Calculated properties

Q: What does ωB97M-V//ωB97X-D3(BJ) give for gas-phase elimination of the NH2⁻ anion from Mo(NH2)3⁻ to leave Mo(NH2)2 (remark: not checked against measurements)?
A: The dissociation energy at 0 K is 3.21 eV.

Task: estimate the LDA result for wurtzite-type ZnO ((0001)-oriented film at +2% epitaxial strain, biaxial, uniform switching through the hexagonal layered (h-BN-type) phase) (remark: not checked against measurements).
Answer: switching barrier 166.5 meV per formula unit

Q: What does LAK on r²SCAN geometries give for an In atom (neighbours O at 2.16, 2.18, 2.20, 2.20, 2.22 and 2.30 Å; nearest metal In at 3.18 Å; 5.02 Å from the defect) at an O vacancy holding one H (charge 0; as H on metal; the missing O was bonded to 3 In and 1 Ga; nearest metals Zn at 1.7 Å, Ga at 1.8 Å, In at 2.5 Å, Zn at 2.9 Å and Zn at 3.5 Å) in amorphous In-Ga-Zn-O (In:Ga:Zn = 3:1:2) (remark: not checked against measurements; a learned potential made the glass; the isotropic part lacks core polarization; this form is never the stable one in HSE06)?
A: The isotropic ¹¹⁵In hyperfine coupling is 150 MHz, the principal ¹¹⁵In hyperfine value (smallest in size) is 145 MHz, the principal ¹¹⁵In hyperfine value (middle in size) is 145 MHz and the principal ¹¹⁵In hyperfine value (largest in size) is 159 MHz.

Q: What does PBEsol give for randomly placed interstitial H atoms in RuAl in Pm-3m (6.1 per 100 lattice sites)?
A: The root-mean-square displacement of the atoms from their lattice sites is 0.05 Å, the largest principal strain against the perfect crystal at equal volume (in any cell, uncertain by up to 2 points) is 0.1 %, the mean number of Al neighbors of an interstitial is 2 and the mean number of Ru neighbors of an interstitial is 2.

Task: estimate the PBEsol result for C atoms randomly occupying interstitial sites in tetragonal tungsten silicide in I4/mmm (N_defects/N_sites = 3.2/100) (remark: the interstitials may not be on their most stable site).
Answer: density of states at the Fermi level 0.12 states/(eV atom)

Q: What does scalar-relativistic CCSD(T) give for an isolated neutral Rb–Ba atom pair (ΔE = E_pair − ΣE_atom, lowest electronic state identified) (remark: not checked against measurements)?
A: The interaction energy (1 Å apart) is 275.0 eV, the interaction energy (1.1 Å apart) is 193.2 eV, the interaction energy (1.2 Å apart) is 137.9 eV, the interaction energy (1.3 Å apart) is 98.92 eV, the interaction energy (1.4 Å apart) is 71.61 eV and the interaction energy (1.5 Å apart) is 52.24 eV.

Task: estimate the RPBE + transition-state theory with r²SCAN vibrations result for complex of one Al atom on an V site and one V vacancy in tetragonal vanadium trialuminide in I4/mmm (D0_22 structure) (remark: the same calculation in r2SCAN missed its lab check on diffusion in compounds; uses lower magnetic states in which it wasn't relaxed).
Answer: log10 of the defect's own diffusion coefficient in cm²/s at 300 °C (along c) -36.5

Task: estimate the r²SCAN ΔSCF on r²SCAN+rVV10 geometries result for a surface O atom (bonded to Si, and to Al of the adsorbate; level with the adsorbate-free surface's top heavy atom) beside reacted Al(NMe2)3 (turned into C6H19AlN3 (with H from the slab, on O)) on α-cristobalite SiO2(101) surface with 4.9 single silanol groups per nm² (adsorption density 0.61 nm⁻²) (remark: its lab check passed, but had no case like this; other products may be lower).
Answer: core-level O 1s binding energy (from the vacuum level of the adsorbate-free surface, calibrated to one measured line) 536.75 eV, core-level O 1s binding-energy shift (relative to the substrate's own line) -1.22 eV, initial-state part of the O 1s shift (relative to the substrate's own line) -1.07 eV and final-state (screening) part of the O 1s shift (relative to the substrate's own line) -0.15 eV

Task: estimate the RPBE result for Mo in Im-3m (in tension along [221], other stresses relaxed).
Answer: true tensile stress (at 15% tensile strain) 24.6 GPa, true tensile stress (at 17.5% tensile strain) 27.0 GPa and true tensile stress (at 20% tensile strain) 29.1 GPa

Q: What does r²SCAN+rVV10 give for initially bare Pt(111), after adsorbing 22.5 O per nm² (0.80 nm² cell) (remark: a rebuilt layer, which a real surface needn't reach; from a provisional projection; r2SCAN+rVV10's magnetism here may be an artefact)?
A: The mean O-Pt ICOHP (added O bonded to 3 Pt) is -3.18 eV and the mean O-Pt bond order ICOBI (added O bonded to 3 Pt) is 0.45.

Task: estimate the LAK on r²SCAN geometries result for an O atom (bonded to 3 Ga; 2.41 Å from the defect) at interstitial H (charge -1; as H on metal; nearest metals Ga at 1.6 Å, Ga at 1.9 Å, Ga at 2.8 Å, Ga at 2.9 Å and Ga at 2.9 Å) in am-Ga2O3 (remark: such values missed their lab check; a learned potential made the glass; usually not the lowest form at this charge).
Answer: quadrupole coupling C_Q of ¹⁷O 5.55 MHz

Task: estimate the PBEsol ΔSCF on r²SCAN+rVV10 geometries result for an O atom (bonded to 3 Ru of the surface) of reacted N2O (split into N2 (on Ru) and O (on Ru)) on (2×2)-O/Ru(0001) (0.25 ML, hcp hollow) (adsorption density 0.99 nm⁻²) (remark: not checked against measurements; other products may be lower).
Answer: core-level O 1s binding-energy shift (relative to O bonded to N in gaseous N2O, after adding the adsorbate-free surface's work function) -6.22 eV

Task: estimate the PBE0-D3(BJ)//ωB97X-D3(BJ) result for gaseous MoCl(CO)5 (name: pentacarbonylchloromolybdenum) (remark: not checked against measurements).
Answer: vertical ionization energy 8.25 eV, adiabatic ionization energy 7.96 eV, vertical electron affinity 3.15 eV, adiabatic electron affinity 3.48 eV and anion vertical detachment energy 3.75 eV

Task: estimate the r2SCAN result for an O atom (bonded to 3 In and 1 Zn; 2.65 Å from the defect) at an O vacancy holding one H (charge +1; as H on metal; the missing O was bonded to 3 In and 1 Zn; nearest metals In at 1.8 Å, In at 2.5 Å, In at 2.8 Å, In at 2.9 Å and Zn at 3.0 Å) in amorphous InGaZnO4 of low density (5.53 g/cm³) (remark: such values missed their lab check; a learned potential made the glass; the sign means little, as η is near 1).
Answer: quadrupole coupling C_Q of ¹⁷O -3.09 MHz and field-gradient asymmetry η 0.97

Task: estimate the RPBE//rev-vdW-DF2 result for CH3CCHCCH2 on the Sc/Si-terminated ScSi(010) surface (c < a < b setting) (remark: the same calculation in rev-vdW-DF2 missed its lab check).
Answer: formation energy (against CH4(g) and H2(g)) 6.57 eV

Task: estimate the PBEsol on rescaled r²SCAN geometries result for a freestanding 1.83 nm (111) film of cubic wolfram in Im-3m (20-atomic-layer film with current flowing along [1-21] at 300 K) (remark: not checked against measurements).
Answer: ballistic conductance per width 9.47 G₀/nm, ballistic conductance per cross-sectional area 0.403 ×10¹⁵ S/m², ratio to the bulk's ballistic conductance per area 0.426 and ratio to the bulk's conductivity (at the same constant relaxation time) 0.223